We ran HSE06 on r2SCAN geometries on an O atom (neighbours Ga at 1.96 Å (which has 5 O), Zn at 2.00 Å (4 O), In at 2.08 Å (4 O); 2.62 Å from the defect) at an O vacancy holding one H (charge +1; as H on metal; the missing O was bonded to 1 Ga and 2 Zn; nearest metals Ga at 1.5 Å, Zn at 2.0 Å, Zn at 2.6 Å, Ga at 2.9 Å and Ga at 2.9 Å) in a-InGaZnO4 (cooling rate 3 K/ps) (remark: such values missed their lab check; a learned potential made the glass; includes a lasting rearrangement of the glass; the sign means little, as η is near 1) and found that its electric quadrupole coupling constant C_Q of the O-17 nucleus is 4.63 MHz and its EFG asymmetry parameter η is 0.95.